Ni12Sb3As2 in No. 10 by r2SCAN+rVV10 => V/N 12.9 Å^3/atom
Mn3Ge2O(PO4)6 in No. 148 by r2SCAN+U => rigidity modulus 55 GPa, E 129 GPa
Y4AlTe3 in No. 13, (10-1) facet by r²SCAN (remark: on (10−1), N next to Y, H to Al and Y) => activation barrier Ea for NH3(ads) dissociation calculated with the r2SCAN functional 0.94 eV, energy of the NH3 dissociation transition state with the r2SCAN functional -0.15 eV, dissociative chemisorption energy of NH3 with fragments on neighbouring sites at the r²SCAN level -1.28 eV
GeSi13C14 in Pmm2, C vacancy by the study of a defect in DD-RSH-CAM (with r2SCAN+rVV10's lattice and size correction) => DD-RSH-CAM donor transition level below the conduction band minimum 0.46 eV, DD-RSH-CAM energy separation between the deepest carbon vacancy level and the closer band edge 0.59 eV
ZnSn3O7 in P-1 by r²SCAN => volumetric mass density 6.76 g/cm³, ΔE vs. competing phases 49 meV/atom, E_coh 4.61 eV per atom
Lu2SeS2 in C2/c by DD-RSH-CAM with spin-orbit coupling => calculated Eg 3.46 eV
AgMg3Te4 in No. 215 by r²SCAN => formation energy -0.71 eV per atom
CaGeI4 in No. 65 by r²SCAN => V/N 40.2 Å^3/atom
Be6CdH12 in No. 148 by r2SCAN+rVV10 => calculated minimum direct band gap 3.03 eV
M-type gadolinium tantalate in No. 15 by r²SCAN => rigidity modulus 73 GPa, E 190 GPa
Mo3As4 in No. 176 by r2SCAN+rVV10 => volumetric mass density 7.18 g/cm³, ΔE vs. competing phases 77 meV/atom, E_coh 4.56 eV per atom, Fermi-level density of states 0.37 per eV per atom
Zr3Ga in No. 51, (001) facet by the study of adsorption in HSE06+D4 (starting from r2SCAN's structures) => ΔE_H* (HSE06+D4) -0.50 eV
Ca3HfP2Se2 in Cmmm, (021) surface by the study of adsorption in HSE06 (starting from r2SCAN+rVV10's structures) => energy of adsorption of CO from the Heyd–Scuseria–Ernzerhof (HSE06) functional -0.54 eV
ordered Cd0.5Zn0.5F2 in No. 88 by r²SCAN => volumetric mass density 5.69 g/cm³, ΔE vs. competing phases 22 meV/atom, E_coh 3.53 eV per atom
Zr9In4C6 in No. 194 by r²SCAN => volumetric mass density 6.87 g/cm³, ΔE vs. competing phases 5 meV/atom, E_coh 6.46 eV per atom, Fermi-level density of states 0.26 per eV per atom
vanadium monoxide (VO) in No. 63 by r2SCAN+U => rigidity modulus 108 GPa, E 272 GPa
farringtonite magnesium phosphate, (031) facet by r²SCAN => surface energy σ 0.97 J/m²
WPN in No. 62 by HSE06 => calculated minimum direct band gap 1.32 eV, bandgap calculated with spin–orbit coupling (SOC) 0.52 eV, volumetric mass density 10.37 g/cm³, ΔE vs. competing phases 75 meV/atom
SrCu2Al in No. 166, (10-17) facet by r²SCAN => vacuum work function 3.21 eV
Tl2ZnGeTe4 in I-42m by the study of doping limits (r2SCAN+rVV10, against HSE06's band edges) => n-type Fermi-level pinning position below the conduction band edge 0.02 eV
stibiotantalite (TaSbO4) by r²SCAN => formation energy -2.42 eV per atom
CsRe8Te8Se8Cl31 in No. 1 by HSE06+D3 => formation energy -0.70 eV per atom
Ni3Ge2 in No. 166 by r²SCAN => volumetric mass density 8.24 g/cm³, ΔE vs. competing phases 6 meV/atom, E_coh 4.61 eV per atom, Fermi-level density of states 0.60 per eV per atom
C15 HfW2, (110) facet by r²SCAN => surface energy σ 3.33 J/m²
Re3Si4Te3 in No. 229 by r2SCAN+rVV10 => total magnetic moment per atom 0.00 μ_B/atom
ordered Mg0.5Zn0.5As2 in No. 22 by r²SCAN => volumetric mass density 4.74 g/cm³, ΔE vs. competing phases 56 meV/atom, E_coh 2.73 eV per atom
Li3Sn in No. 225, (111) facet by r²SCAN => vacuum work function 3.09 eV
NaNd2Co2Si2 in No. 139 by GGA-PBEsol => B0 38 GPa
La6FeTe8 in No. 82 by r2SCAN+rVV10 => V/N 30.4 Å^3/atom
NaAlSe2 in No. 9 by r²SCAN => volumetric mass density 3.47 g/cm³, ΔE vs. competing phases -61 meV/atom, E_coh 3.66 eV per atom
ThNbC2 in No. 62 by r²SCAN => V/N 15.1 Å^3/atom
NaMg2Al2PTe4 in P21 by r²SCAN => formation energy -0.84 eV per atom